First-principles data

crystal  symmetry  functional  shear modulus [GPa]  Young's modulus [GPa]
Sc2CrO6  I-42m  r2SCAN  58  156
LaFeSi2  Cmcm  r2SCAN  68  165
Y9Al  Cmmm  r2SCAN  29  70
AuIn2S3Cl  R-3m  r2SCAN+rVV10  20  54
Cr4C3  C2/m  PBEsol  135  339
CsSeS  P-1  r2SCAN+rVV10  5  13
Cs2Ir2PtGe3  Cmcm  PBEsol  19  48
TmTi30C31  R-3  r2SCAN  184  445